Calculated properties

Formula	Space group	System	Method	Remark	Result
interstitial B in the coincidence interface of θ-CuAl2(001), terminated by Al, with WC-type TaN(0001), terminated by N	-	one solute atom per 1.08 nm², matched at 3:15 surface cells, rotated by 15°, TaN strained by 0.1% and -3.7%	GGA-PBEsol	the same calculation in r2SCAN missed its lab check; an idealized interface, with no sites tried inside the TaN; may depend strongly on the coverage; the conductor would break within itself first; the fracture surfaces are metastable	effect of solute on work of separation, per solute atom, Rice-Wang (positive = cohesion-enhancing, negative = embrittling), TaN-side fracture surface carrying the solute -2.30 eV
the reaction SiH2I2* → SiH2I* + I* on Si-terminated TaSi2(10-12) precovered with 6.5 I per nm²	-	1.53 nm² cell	harmonic transition-state theory on optB88-vdW//rev-vdW-DF2	the same calculation in rev-vdW-DF2 missed its lab check on clean surfaces' barriers; the surface itself rearranges; an adsorbed state may be short-lived; it may split as it lands; the barrier may be far too high, as the path may not begin at the reactant's lowest pose; the layer rearranges into a higher form than its reference, and a lower one may exist; the search may have missed a lower arrangement of the layer	log10 of the forward rate constant in s⁻¹ at 200 °C -13.5; log10 of the forward rate constant in s⁻¹ at 300 °C -9.1; log10 of the forward rate constant in s⁻¹ at 400 °C -6.0
BiSbTe3	P2/m	Gd atom occupying a Bi lattice site (GdBi), an ordered alloy	DD-RSH-CAM	-	d_min(Gd–Te), q = 0 3.09 Å; Gd displacement from the ideal lattice site, charge state 0 0.14 Å
hybrid organosilica glass (SiCOH) with CH2 substituted for one in four bridging oxygens (simulation cell Si32C16O48H32)	-	reaction Si-C + CH3OH → Si-OCH3 + H-C of one molecule with one Si-C bond, at the bond with the lowest transition state found	r²SCAN+rVV10	barely checked against measurements; the glass is a bond-switching model; probably about 0.2 eV too low, to judge by coupled cluster on molecules	barrier height from the molecule's lowest-energy configuration adjacent to the bond 1.75 eV
4H-SiC(0001), with one OH on each top Si atom	-	ordered monolayer of the silanetriol C7H10O3Si (O-H* + R-Si(OH)3 → O-Si(OH)2R* + H2O, R = benzyl), 3.49 molecules per nm², 2 per cell	rev-vdW-DF2	not checked against measurements; on the hexagonally stacked one of this polytype's two terraces; the silanes aren't cross-linked	per-molecule reaction energy ΔEr (from the uncoated surface and gaseous reactant, ΔEr < 0 favorable) -0.80 eV; area-normalized reaction energy with respect to the uncoated substrate and the vapor (negative values favorable) -2.8 eV/nm²
Si0.5Ge0.5(100)-(2×1), with one F on each dimer atom	-	etch step (*Ge)(*Si)(*SiF)GeF + HF(g) → (*Ge)(*SiF)GeF2 + *SiH (HF breaking the Ge-Si back bond), at the Ge that starts bonded to F at 1.75, Si at 2.40, Si at 2.47 and Ge at 2.44 Å, whose 2.40 Å bond breaks, 1.22 nm² cell	HSE06-D3(BJ)//r²SCAN+rVV10	its k-points omit Γ, so the gap may be too wide; one random arrangement of the alloy	theoretical thin-slab energy gap before the reaction step, taking surface states into account 1.82 eV; highest occupied level of the slab relative to the vacuum level before reaction -7.38 eV; lowest unoccupied level of the slab relative to the vacuum level before reaction -5.55 eV; theoretical thin-slab band gap including surface states at the transition state 1.72 eV; theoretical band gap of the thin slab with adsorbed products, including surface states 1.94 eV
SiO2 on Si(110)	-	O atom (bonded to 2 Si at 1.62 to 1.68 Å with an angle of 140°; 2.7 Å from the defect's centre; 0.3 Å into the Si from the interface) at a Si vacancy (charge -2; 2.9 Å into the Si from the interface) in a stack	PBEsol ΔSCF on HSE06 geometries	atoms' shifts narrowly missed their lab check; one small model of the interface	O 1s CLS vs. the same atom with the defect absent -0.56 eV; O 1s binding-energy shift excluding final-state screening, vs. the same atom with no defect -0.41 eV; final-state term of ΔEB(O 1s) relative to the same atom in the defect-free model -0.15 eV
α-cristobalite SiO2(101) with 4.9 Q³ silanols/nm²	-	W atom (in Cl3HW; bonded to H and 3 Cl, and to 2 O of the surface) of the adsorbed product of the step O-WCl4* + AlHMe2 → O-WHCl3* + AlMe2Cl (earlier: WCl5 binds at O-H and loses Cl as HCl), coverage 0.61 per nm²	PBEsol ΔSCF on r²SCAN+rVV10 geometries	its lab check passed, but had no case like this; its calibration, in a metal, may not carry over; the product may have lower forms; less sure, as electrons probably drifted into a level that the hole pulls down; about the mean of a spin-split line; less sure for a transition metal in a compound	BE(W 4f7/2) relative to E_vac of the surface prior to adsorption (single-line experimental calibration) 40.04 eV
Co_1 on monolayer MoSe2	-	-	transition-state theory on rev-vdW-DF2 with r²SCAN+rVV10's prefactor	the same calculation in r2SCAN+rVV10 missed its lab check on barriers; assumes that the spin changes freely along the path	jump rate per path along the easiest diffusion direction at 25 °C 3.4e-06 s⁻¹; jump rate per path along the easiest diffusion direction at 100 °C 0.022 s⁻¹; jump rate per path along the easiest diffusion direction at 250 °C 520 s⁻¹; jump rate per path along the easiest diffusion direction at 400 °C 140000 s⁻¹
the reaction Ir(EtCp)(CO)2* → Ir(CO)2* + (EtCp)* on Ir(111) precovered with 5.6 CO per nm²	-	1.61 nm² cell	harmonic transition-state theory on r²SCAN+rVV10//rev-vdW-DF2	the same calculation in rev-vdW-DF2 missed its lab check on clean surfaces' barriers; may be too fast, as any rise to the separated fragments isn't counted	log10 of the forward rate constant in s⁻¹ at 200 °C 11.7; log10 of the forward rate constant in s⁻¹ at 300 °C 12.0; log10 of the forward rate constant in s⁻¹ at 400 °C 12.2
amorphous oxide of Ga and Zn in the atomic ratio 2:1	-	Zn atom (bonded to 4 O; 3.24 Å from the defect) at interstitial H (charge -1; as a hydroxyl; nearest metals Ga at 2.5 Å, Zn at 2.5 Å, Ga at 2.5 Å, Ga at 2.7 Å and Ga at 2.8 Å)	HSE06 on r²SCAN geometries	such values missed their lab check; a learned potential made the glass; metals trap two of the electrons	C_Q (e²qQ/h) of ⁶⁷Zn 23.5 MHz
theta-TaN(0001) terminated by Ta	-	ordered monolayer of the carboxylic acid C5H10O2 (R-COOH → RCOO* + ½ H2, R = butyl)	r²SCAN+rVV10 on rev-vdW-DF2 geometries	this kind of calculation missed its lab check; at one density or more, a carboxylate has bent over, and binds through its carbon too	grafting density σ with minimum energy per molecule (σ = 3.84, 4.48 or 5.38) 3.84 molecules/nm²
pristine (111) facet of Ag	-	ordered monolayer of the phosphonic acid C18H39O3P (R-PO(OH)2 → RPO3* + H2, R = octadecyl), 4.63 molecules per nm², 1 per cell	rev-vdW-DF2	this kind of calculation missed its lab check	molecular layer thickness, taken as the vertical distance from the uncoated surface's top atom to the layer's top atom, H not counted 20.9 Å
vertical stack of monolayer WS2 (top) and polar monolayer α-In2Se3 (bottom)	-	√7×√7 on 2×2 cells, rotated by 19°, the polar layer strained to fit, the polar layer's dipole away from WS2, which lies on its sixfold side	optB86b-vdW	not checked against measurements	valence band edge Ev relative to the vacuum above the top surface -5.889 eV; CB edge position vs. top vacuum level -5.620 eV
amorphous In-Ga-Zn-O (In:Ga:Zn = 2:1:3)	-	O atom (bonded to 2 In and 1 Ga at 1.83 to 2.09 Å), defect-free, quenched sample 7	HSE06 on r²SCAN geometries	such values missed their lab check; a learned potential made the glass	nuclear quadrupole coupling constant C_Q of ¹⁷O 4.16 MHz
InGaZnO4 (R3m) containing 1.4×10²¹ cm⁻³ of Ge_Zn defects (11.1% of Zn sites)	-	crystal with Ga and Zn in separate layers, periodic array of neutral dopants, at the undoped r2SCAN lattice, site symmetry m, no spin-orbit coupling	TASK on r²SCAN geometries	not checked against measurements	EF − EC 1.785 eV
CH3F adsorbed on Al-terminated NiAl(100)	-	-	rev-vdW-DF2	-	d_min(F–Al), adsorbate F to surface Al 2.06 Å; d_max(C-H) within the adsorbate 1.10 Å; r(C–F) within the adsorbate 1.46 Å
zincblende cadmium telluride	-	Cd-site vacancy paired with a Cd-site vacancy (VCd–VCd), charge -2, atom: Te with 1 Te at 2.81 Å and 2 Cd at 2.89 Å, 2.1 Å from the defect	PBEsol ΔSCF on r²SCAN geometries	such values missed their lab check, which had only other elements; less sure, as charge may have moved towards the hole	ΔBE(Te 3d) vs. defect-free bulk -0.02 eV
N2 on the clean wurtzite ZnO(10-10) surface	-	coverage 0.75 per nm², intact	r²SCAN+rVV10	-	ΔE_ads (negative means binding) -0.31 eV
the gas-phase protolysis SiHCl2F + HF → SiHClF2 + HCl	-	-	transition-state theory with Eckart tunneling on PBE0-D3(BJ)//ωB97X-D3(BJ)	the same calculation in ωB97M-V missed its lab check on rates	log10 of the high-pressure-limit rate constant (cm³ molecule⁻¹ s⁻¹) at 100 °C -27.1; log10 of the high-pressure-limit rate constant (cm³ molecule⁻¹ s⁻¹) at 200 °C -24.2; log10 of the high-pressure-limit rate constant (cm³ molecule⁻¹ s⁻¹) at 300 °C -22.3; log10 of the high-pressure-limit rate constant (cm³ molecule⁻¹ s⁻¹) at 400 °C -20.9
an As vacancy near the interface of Al2O3 on As-terminated In0.5Ga0.5As(001)	-	9.7 Å into the In0.5Ga0.5As from interface 1, the upper As-terminated (001) face of In0.5Ga0.5As against Al2O3, at a site bonded to 2 Ga + 2 In	HSE	one site in one model; a metastable level; this method missed its lab check	energy of the +3/+2 transition level relative to the valence-band edge of In0.5Ga0.5As 0.02 eV; thermodynamic transition level (+3/+2), energy below the conduction band edge of In0.5Ga0.5As 0.50 eV; ε(+3/+2) − E_VBM, a-Al2O3 4.08 eV; E_CBM(a-Al2O3) − ε(+3/+2) 1.36 eV
ordered Hf0.5Zr0.5O2	Pc	Sr atom occupying a Hf lattice site paired with a C atom occupying an O lattice site (SrHf–CO), polar orthorhombic phase, Hf and Zr in alternate (001) planes, charge -2, on the O site with 2 Hf at 2.12 to 2.24 Å and 2 Zr at 2.15 to 2.26 Å	r²SCAN	-	Bader effective charge of an individual Zr atom at a distance of 2.8 Å from the defect center 2.55 e; Bader effective charge of an individual O atom at a distance of 3.0 Å from the defect center -1.35 e; Bader effective charge of an individual O atom at a distance of 3.1 Å from the defect center -1.32 e; mean QTAIM charge q(O) of 2 atoms 3.2 Å from the centre of the defect -1.31 e; Bader effective charge of an individual O atom at a distance of 3.3 Å from the defect center -1.34 e; Bader effective charge of an individual O atom at a distance of 3.7 Å from the defect center -1.31 e
Nb4N3	I4/mmm	O at a vacancy trap on the Nb sublattice, the lowest of the inequivalent Nb sites, O next to 5 Nb, host N displaced off the lattice sites	r²SCAN	rough, from a coarse k-mesh	relaxation volume -2.3 Å³
Ni2Si	Pnma	Ta on Ni's site, the lowest of the inequivalent sites	optB86b-vdW on r²SCAN geometries	not checked against measurements	solution energy of Ta relative to bulk Ta and bulk Ni 1.10 eV